Computed values

## Ga2 Mg1 Rh3 in #191
r²SCAN results
Rh-4d N(E_F) per eV per Rh atom: 0.81
Ga-4s N(E_F) per eV per Ga atom: 0.073
Ga-4p N(E_F) per eV per Ga atom: 0.29

## Ba1 Mg1 Sn1 in #129
r²SCAN results
Ba-5d N(E_F) per eV per Ba atom: 0.082
Sn-5s N(E_F) per eV per Sn atom: 0.001
Sn-5p N(E_F) per eV per Sn atom: 0.15